Computed values

interstitial H in amorphous In-Sn-Zn oxide (In:Sn:Zn = 3:1:2)
functional: HISS + transition-state theory with r2SCAN prefactors
remark: a learned potential made the glass; the activation energy is too high, to judge by measurements on In-Ga-Zn oxides
standard deviation among samples of the activation energy of the defect diffusivity D, charge +1, 100 to 400 °C: 0.12 eV

an adatom of Ti on free-standing monolayer WSe2 (2H) under 2% biaxial tension
functional: HSE06
remark: a charge is only barely stable; such values missed their lab check
E(2+/+) - E_VBM: 0.13 eV
E_CBM - E(2+/+): 1.66 eV
(+2/+1) charge transition level relative to the vacuum level: -5.43 eV

non-crystalline In-Ga oxide of metal composition In:Ga = 1:1, O atom (bonded to 3 In; 2.80 Å from the defect) at an O vacancy (charge +2; the missing O was bonded to 1 In and 2 Ga; nearest metals In at 2.4 Å, Ga at 2.9 Å, In at 3.3 Å, Ga at 3.4 Å and Ga at 3.5 Å)
functional: HSE06 on r2SCAN geometries
remark: such values missed their lab check; a learned potential made the glass; includes a lasting rearrangement of the glass
¹⁷O NMR quadrupolar coupling parameter C_Q: 6.32 MHz

reaction cyclo[C(CH)CCCHCH]* → CHCCHCHCC* on Al-terminated D023-ZrAl3(110)
functional: harmonic transition-state theory on RPBE//rev-vdW-DF2
log10(k1/s⁻¹), forward step, T = 200 °C: -2.8
log10(k1/s⁻¹), forward step, T = 300 °C: 0.0
log10(k1/s⁻¹), forward step, T = 400 °C: 2.0
lg(k_rev/s⁻¹) at 300 °C: 5.7

α-cristobalite SiO2(101) with 4.9 single silanols per nm², band of the O-H stretch of OH bonded to B (one mode per cell) at the reacting site after the step B-O-H* + Hf(NMe2)4 → B-O-Hf(NMe2)3* + HNMe2 (earlier: BCl3 binds at O-H and loses Cl as HCl, then H2O replaces the grafted group's Cl with OH, releasing HCl (twice)), 1.6 nm² cell
functional: r2SCAN+rVV10
remark: the product may have lower forms
average interatomic distance in the bonds that stretch: 0.962 Å
longitudinal Cartesian force constant between the bonded atoms: 49.1 eV/Å²

oxygen vacancy near the HfO2/GaN(0001) interface, 0.8 Å into amorphous HfO2 from interface 1 (Ga face, (0001), of GaN)
functional: HISS
remark: one site in one model; shallow levels aren't counted; includes a wider rearrangement of the stack; a lower structure may be missing
energetically favoured charge state with EF at the top of the GaN valence band: 2 e
stable charge state at the CBM of GaN: 0.00 e

hydrogen interstitial (H_i) in a-In-Ga-Mg-O with In:Ga:Mg = 1:1:1, structure 5, 154 atoms per cell
functional: HISS
remark: a learned potential made the glass; the activation energy is too high, to judge by measurements on In-Ga-Zn oxides
percolation barrier for migration, referenced to the deepest site, charge +1: 2.05 eV

amorphous In-Ga-Zn-O (In:Ga:Zn = 3:1:2), O atom (neighbours Zn at 1.97 Å (which has 4 O), In at 2.10 Å (6 O), In at 2.19 Å (4 O), In at 2.42 Å (7 O); 3.58 Å from the defect) at an O vacancy (charge 0; the missing O was bonded to 3 In and 1 Ga; nearest metals In at 1.9 Å, In at 2.1 Å, In at 2.3 Å, Ga at 2.9 Å and Zn at 3.3 Å)
functional: LAK ΔSCF on r2SCAN geometries
remark: not checked against measurements; a learned potential made the glass
O 1s XPS binding energy shift vs. the mean over O atoms in the defect-free film: -0.55 eV

the gas-phase protolysis Hf(N(CH3)2)3Cp + CH3OH → Hf(N(CH3)2)2(CH3O)Cp + HN(CH3)2
functional: ωB97M-V//ωB97X-D3(BJ)
Eckart tunneling correction factor for the highest transition state at 100 °C: 1
Eckart tunneling correction factor for the highest transition state at 200 °C: 1
Eckart tunneling correction factor for the highest transition state at 300 °C: 1
Eckart tunneling correction factor for the highest transition state at 400 °C: 1

bare Ge(100) p(2×2) surface with tilted dimers, Cl atom (bonded to Ge of the surface) of the adsorbed product of the step SiCl3* → SiCl2* + Cl* (earlier: Si2Cl6 dissociates at its bond to SiCl3; SiCl3 = trichlorosilyl), adsorbate coverage of 0.78 per nm²
functional: r2SCAN ΔSCF on r2SCAN+rVV10 geometries
remark: its lab check passed, but had no case like this; the product may have lower forms
EB(Cl 2p3/2) (adsorbate-free surface E_vac = 0, calibrated to one experimental line): 203.08 eV

(2×1) Si0.5Ge0.5(100) with one hydrogen atom chemisorbed on each atom of the surface dimers, etch step (*Ge)(*Si)(*SiH)GeF + HF(g) → (*Si)(*SiH)GeF2 + *GeH (HF breaking the Ge-Ge back bond), Ge site, starting neighbours F 1.77 Å, Si 2.40 Å, Si 2.47 Å, Ge 2.44 Å, the 2.44 Å bond breaks, 1.22 nm² surface cell
functional: r2SCAN+rVV10
remark: its k-points omit Γ, so the gap may be too wide; one random arrangement of the alloy
highest occupied orbital energy of the initial slab on the absolute vacuum scale: -5.38 eV
vacuum-aligned LUMO level of the starting slab: -3.73 eV

4H-silicon carbide, magnesium-oxygen pair (Mg_Si–O_i), 4H, quasi-cubic Si site, q = +1, S = 1/2, approx. C1 symmetry
functional: PBEsol on HSE06 geometries
net unpaired spin on all carbon atoms combined: 0.88 electrons
net unpaired spin on all magnesium atoms combined: 0.05 electrons
net unpaired spin on all oxygen atoms combined: 0.00 electrons
net unpaired spin on all silicon atoms combined: 0.07 electrons